According to rev-vdW-DF2, the elementary step CH₃OH* → CH₃* + OH* over Mo(110) at a PhEt precoverage of 1.7 per nm² (1.75 nm² cell, PhEt: ethylbenzene) (remark: the search may have missed a lower arrangement of the layer) has a carbon-oxygen distance in the activated complex (bond being broken) of 2.10 Å, a TS imaginary mode frequency with a frozen slab (absolute value) of 413 1/cm, a net Bader charge of the adsorbate at the transition state of -0.48 e and a ZPVE correction to the forward barrier height of -0.16 eV.
According to rev-vdW-DF2, the reaction CO* → C* + O* on Co/Si-terminated CoSi(100) precovered with 3.4 CO per nm² (1.17 nm² cell) has a carbon-oxygen distance in the activated complex (bond being broken) of 1.87 Å, a TS imaginary mode frequency with a frozen slab (absolute value) of 380 1/cm, a net Bader charge of the adsorbate at the transition state of -1.78 e and a ZPVE correction to the forward barrier height of -0.07 eV.
At the rev-vdW-DF2 level, the COH* → OH* + C* step on the Si-terminated (210) surface of HfSi (axes b < c < a) shows a carbon-oxygen distance in the activated complex (bond being broken) of 1.96 Å, a TS imaginary mode frequency with a frozen slab (absolute value) of 358 1/cm, a net Bader charge of the adsorbate at the transition state of -1.94 e and a ZPVE correction to the forward barrier height of -0.08 eV.
According to rev-vdW-DF2, the O-transfer step from adsorbed CH₂CH(CH₂)O to the Pt(111) surface, CH₂CH(CH₂)O* → CH₂CHCH₂* + O* has a carbon-oxygen distance in the activated complex (bond being broken) of 1.93 Å, a TS imaginary mode frequency with a frozen slab (absolute value) of 428 1/cm, a net Bader charge of the adsorbate at the transition state of -0.46 e and a ZPVE correction to the forward barrier height of -0.06 eV.